Co$_3$Rh$_3$MoTi (P$\bar{4}$m2, #115) by SevenNet-0 (machine-learned potential) → lowest optical phonon at the zone centre (negative if imaginary) 87.84 cm⁻¹
W$_7$Ta (P4/mmm, #123) by r2SCAN → lowest optical phonon at the zone centre (negative if imaginary) 130.5 cm⁻¹
In5AlP4Sb2 (P3m1), -1.5% uniaxial strain along [1-100] by r2SCAN → lowest optical phonon at the zone centre (negative if imaginary) 26.18 cm⁻¹
ordered In$_{0.375}$Ga$_{0.625}$Sb (P3m1, #156) by PBEsol → lowest optical phonon at the zone centre (negative if imaginary) 19.51 cm⁻¹, mean lattice thermal conductivity at 300 K 7.716 W/(m K), lattice thermal conductivity across the c axis at 300 K 8.627 W/(m K), lattice thermal conductivity along the c axis at 300 K 5.895 W/(m K), mean lattice thermal conductivity at 300 K with a single isotope of each element 7.798 W/(m K)
MoSe$_3$ (Pnma, #62) by r2SCAN+rVV10 → lowest optical phonon at the zone centre (negative if imaginary) 23.04 cm⁻¹
Y$_2$O$_2$Te (I4/mmm, #139), at 10 GPa by r2SCAN → lowest optical phonon at the zone centre (negative if imaginary) 102.8 cm⁻¹, mean lattice thermal conductivity at 300 K 13.93 W/(m K), lattice thermal conductivity across the c axis at 300 K 16.70 W/(m K), mean lattice thermal conductivity at 300 K with a single isotope of each element 14.42 W/(m K)
cubic Laves phase Cr$_2$Ta, +2.25% biaxial strain in the (111) plane by GAM → lowest optical phonon at the zone centre (negative if imaginary) 151.5 cm⁻¹
Sc$_2$KF$_7$ (Cmmm, #65) by PBEsol → lowest optical phonon at the zone centre (negative if imaginary) 79.57 cm⁻¹, mean electronic relative permittivity 2.430, long-wavelength refractive index (mean over directions) 1.559